{"formula": "amorphous In-Ga-Zn oxide (In:Ga:Zn = 2:2:1)", "case": "98 O atoms, defect-free, quenched sample 7", "xc": "LAK on r2SCAN geometries", "remark": "such values missed their lab check; a learned potential made the glass", "site-averaged absolute value of C_Q for ¹⁷O (all O sites) [MHz]": 3.57, "site-averaged magnitude of the ¹⁷O NMR quadrupolar coupling C_Q (55 sites with 3 metal atoms in the first coordination shell) [MHz]": 4.44, "site-averaged magnitude of the ¹⁷O NMR quadrupolar coupling C_Q (43 sites with 4 metal atoms in the first coordination shell) [MHz]": 2.46}
{"formula": "amorphous InGaZnO_x (In/Ga/Zn molar ratio 1/1/2)", "case": "90 O atoms, quenched, defect-free, sample ID 3", "xc": "DFT (r2SCAN)", "remark": "such values missed their lab check; a learned potential made the glass", "site-averaged absolute value of C_Q for ¹⁷O (all O sites) [MHz]": 3.29, "site-averaged magnitude of the ¹⁷O NMR quadrupolar coupling C_Q (35 sites with 3 metal atoms in the first coordination shell) [MHz]": 4.45, "site-averaged magnitude of the ¹⁷O NMR quadrupolar coupling C_Q (55 sites with 4 metal atoms in the first coordination shell) [MHz]": 2.54}
{"formula": "indium zinc oxide (amorphous, 1 In per 1 Zn)", "case": "90 O atoms, quenched, defect-free, sample ID 4", "xc": "LAK on r2SCAN geometries", "remark": "such values missed their lab check; a learned potential made the glass", "site-averaged absolute value of C_Q for ¹⁷O (all O sites) [MHz]": 2.41, "site-averaged magnitude of the ¹⁷O NMR quadrupolar coupling C_Q (13 sites with 3 metal atoms in the first coordination shell) [MHz]": 3.83, "site-averaged magnitude of the ¹⁷O NMR quadrupolar coupling C_Q (73 sites with 4 metal atoms in the first coordination shell) [MHz]": 2.17, "site-averaged magnitude of the ¹⁷O NMR quadrupolar coupling C_Q (4 sites with 5 metal atoms in the first coordination shell) [MHz]": 2.17}
{"formula": "amorphous InGaZnO_x (In/Ga/Zn molar ratio 10/1/1)", "case": "105 O atoms, quenched, defect-free, sample ID 3", "xc": "HSE06 on r2SCAN geometries", "remark": "such values missed their lab check; a learned potential made the glass", "site-averaged absolute value of C_Q for ¹⁷O (all O sites) [MHz]": 3.09, "site-averaged magnitude of the ¹⁷O NMR quadrupolar coupling C_Q (29 sites with 3 metal atoms in the first coordination shell) [MHz]": 4.67, "site-averaged magnitude of the ¹⁷O NMR quadrupolar coupling C_Q (76 sites with 4 metal atoms in the first coordination shell) [MHz]": 2.49}
{"formula": "amorphous InGaZnO_x (In/Ga/Zn molar ratio 3/2/1)", "case": "102 O atoms, quenched, defect-free, sample ID 2", "xc": "HSE06 on r2SCAN geometries", "remark": "such values missed their lab check; a learned potential made the glass", "site-averaged absolute value of C_Q for ¹⁷O (all O sites) [MHz]": 3.96, "site-averaged magnitude of the ¹⁷O NMR quadrupolar coupling C_Q (55 sites with 3 metal atoms in the first coordination shell) [MHz]": 5.05, "site-averaged magnitude of the ¹⁷O NMR quadrupolar coupling C_Q (46 sites with 4 metal atoms in the first coordination shell) [MHz]": 2.73}
{"formula": "amorphous InGaZnO_x (In/Ga/Zn molar ratio 3/1/1)", "case": "98 O atoms, quenched, defect-free, sample ID 1", "xc": "LAK on r2SCAN geometries", "remark": "such values missed their lab check; a learned potential made the glass", "site-averaged absolute value of C_Q for ¹⁷O (all O sites) [MHz]": 2.98, "site-averaged magnitude of the ¹⁷O NMR quadrupolar coupling C_Q (37 sites with 3 metal atoms in the first coordination shell) [MHz]": 4.11, "site-averaged magnitude of the ¹⁷O NMR quadrupolar coupling C_Q (61 sites with 4 metal atoms in the first coordination shell) [MHz]": 2.30}
{"formula": "amorphous InGaZnO_x (In/Ga/Zn molar ratio 1/3/6)", "case": "84 O atoms, quenched, defect-free, sample ID 1", "xc": "HSE06 on r2SCAN geometries", "remark": "such values missed their lab check; a learned potential made the glass", "site-averaged absolute value of C_Q for ¹⁷O (all O sites) [MHz]": 3.77, "site-averaged magnitude of the ¹⁷O NMR quadrupolar coupling C_Q (34 sites with 3 metal atoms in the first coordination shell) [MHz]": 5.04, "site-averaged magnitude of the ¹⁷O NMR quadrupolar coupling C_Q (49 sites with 4 metal atoms in the first coordination shell) [MHz]": 2.85}
{"formula": "a-InGaZnO4", "case": "free of defects", "xc": "HSE06 on r2SCAN geometries", "remark": "such values missed their lab check; a learned potential made the glass", "¹⁷O NMR quadrupolar coupling C_Q (mean absolute value, averaged over 8 melt-quench models) [MHz]": 3.77, "¹⁷O ⟨abs(C_Q)⟩ (min over 8 quenched cells) [MHz]": 3.41, "maximum over 8 quenched structures of the average absolute quadrupolar coupling C_Q for ¹⁷O [MHz]": 4.02, "scatter (1σ) of the mean size of the quadrupole coupling C_Q of ¹⁷O (over 8 quenched samples) [MHz]": 0.19, "mean size of the quadrupole coupling C_Q of ⁶⁷Zn (mean over 8 quenched samples) [MHz]": 22.7, "mean size of the quadrupole coupling C_Q of ⁶⁷Zn (lowest of 8 quenched samples) [MHz]": 19.9}
{"formula": "amorphous In-Ga oxide (In:Ga = 3:1)", "case": "108 O atoms, defect-free, quenched sample 3", "xc": "r2SCAN with semicore states", "remark": "such values missed their lab check; a learned potential made the glass", "site-averaged absolute value of C_Q for ¹⁷O (all O sites) [MHz]": 3.51, "site-averaged magnitude of the ¹⁷O NMR quadrupolar coupling C_Q (52 sites with 3 metal atoms in the first coordination shell) [MHz]": 4.62, "site-averaged magnitude of the ¹⁷O NMR quadrupolar coupling C_Q (56 sites with 4 metal atoms in the first coordination shell) [MHz]": 2.48}
{"formula": "amorphous InGaZnO_x (In/Ga/Zn molar ratio 1/4/1)", "case": "102 O atoms, quenched, defect-free, sample ID 1", "xc": "DFT (r2SCAN)", "remark": "such values missed their lab check; a learned potential made the glass", "site-averaged absolute value of C_Q for ¹⁷O (all O sites) [MHz]": 4.52, "site-averaged magnitude of the ¹⁷O NMR quadrupolar coupling C_Q (79 sites with 3 metal atoms in the first coordination shell) [MHz]": 5.02, "site-averaged magnitude of the ¹⁷O NMR quadrupolar coupling C_Q (23 sites with 4 metal atoms in the first coordination shell) [MHz]": 2.79}
{"formula": "amorphous InGaZnO_x (In/Ga/Zn molar ratio 5/1/6)", "case": "free of defects", "xc": "LAK on r2SCAN geometries", "remark": "such values missed their lab check; a learned potential made the glass", "¹⁷O NMR quadrupolar coupling C_Q (mean absolute value, averaged over 4 melt-quench models) [MHz]": 2.72, "¹⁷O ⟨abs(C_Q)⟩ (min over 4 quenched cells) [MHz]": 2.49, "maximum over 4 quenched structures of the average absolute quadrupolar coupling C_Q for ¹⁷O [MHz]": 2.86, "scatter (1σ) of the mean size of the quadrupole coupling C_Q of ¹⁷O (over 4 quenched samples) [MHz]": 0.17, "mean size of the quadrupole coupling C_Q of ⁶⁷Zn (mean over 4 quenched samples) [MHz]": 20.8, "mean size of the quadrupole coupling C_Q of ⁶⁷Zn (lowest of 4 quenched samples) [MHz]": 20.4}
{"formula": "amorphous In-Ga-Zn oxide (In:Ga:Zn = 1:3:2)", "case": "96 O atoms, defect-free, quenched sample 5", "xc": "LAK on r2SCAN geometries", "remark": "such values missed their lab check; a learned potential made the glass", "site-averaged absolute value of C_Q for ¹⁷O (all O sites) [MHz]": 3.88, "site-averaged magnitude of the ¹⁷O NMR quadrupolar coupling C_Q (65 sites with 3 metal atoms in the first coordination shell) [MHz]": 4.59, "site-averaged magnitude of the ¹⁷O NMR quadrupolar coupling C_Q (30 sites with 4 metal atoms in the first coordination shell) [MHz]": 2.32}